At the PBEsol level, ErAgTe2 (P-421m) shows a volume of 28.3 Å³ per atom.
At the PBEsol level, Ta2AuAg (Pmma) shows a volume of 17.2 Å³ per atom.